Computed values

Formula; Space group; System; Functional; Remark; Result
H-covered Si(001)-2×1; -; "cell's unreacted Si-H bonds (14, held in place) around the step H* + H* → H2(g) (with one atom from each of two neighbouring top atoms that aren't dimerised (SiH-H and SiH-H); each site atom also has an outer H), 2.4 nm² cell"; PBEsol Born charges; "not checked against measurements; rough, from few k-points"; total stretching-mode intensity I_IR before the reaction step (surface-normal field) 184 km/mol
isolated neutral Li–Nb atom pair; -; lowest-energy state found, classical scattering from the repulsive branch, as a function of c.m. collision energy; scalar-relativistic ωB97M-V; not checked against measurements; "MTCS at 100 eV 1.98 Å²; MTCS at 300 eV 1.02 Å²; MTCS at 1000 eV 0.438 Å²; MTCS at 3000 eV 0.163 Å²"
corundum-type gallia; -; phosphorus substitutional on oxygen; r2SCAN; -; "unpaired-electron count n_unp at a net charge of +7 0.0; unpaired-electron count n_unp at a net charge of +5 0.0; unpaired-electron count n_unp at a net charge of +4 1; unpaired-electron count n_unp at a net charge of +3 0.0; unpaired-electron count n_unp at a net charge of +1 0.0; unpaired-electron count n_unp at a net charge of -1 0.0"
splitting of OCHNCHC(O)O* into co-products CHNCHO* and CO2* on the (111) face of copper; -; -; RPBE//rev-vdW-DF2; not checked against measurements; energy of reaction with all species adsorbed separately -0.19 eV
rhombohedral lithium metatantalate; R3c, rhombohedral; LiNbO3-type, uniaxial tension along [10-11], other stress components relaxed; r2SCAN; past the first instability in r2SCAN; "transverse strain along [-12-10] at 15% tensile strain -1.7 %; transverse strain along [-12-10] at 17.5% tensile strain -1.7 %; transverse strain along [-12-10] at 18.9% tensile strain -1.6 %; transverse strain along [-12-10] at 20% tensile strain -1.5 %; transverse strain along [-12-10] at 21.2% tensile strain -1.4 %; transverse strain along [-12-10] at 22.5% tensile strain -1.1 %"
interstitially dissolved N at the Σ3 (111)[1-10] symmetric tilt grain boundary in CsCl-type NiAl; -; areal solute density 1.76 atoms/nm²; r2SCAN; not checked against measurements; E_seg at the most stable site vs. the same site type in bulk NiAl (negative if bound) -1.22 eV
Ga in place of one Mo atom 4.6 Å below the Si-terminated hexagonal MoSi2(10-11) surface; -; -; BEEF-vdW on rescaled rev-vdW-DF2 geometries; the same calculation in rev-vdW-DF2 missed its lab check on pure metals; substitutional impurity formation energy (μ_Ga set by gaseous GaH3 minus 3/2 H2, μ_Mo by bulk solid Mo) 2.63 eV
isolated neutral H–Lu atom pair; -; putative electronic ground state; scalar-relativistic r2SCAN; -; "HOMO energy at 0.3 Å -3.62 eV; HOMO energy at 0.35 Å -3.61 eV; HOMO energy at 0.4 Å -3.59 eV; HOMO energy at 0.45 Å -3.54 eV; HOMO energy at 0.5 Å -3.48 eV; HOMO energy at 0.6 Å -3.85 eV"